ZrSSe (Pm), point defect Nb_Zr (next to 4 S and 2 Se), 1 out of 8 by rVV10 (remark: doubtful) → substitution energy 2.05 eV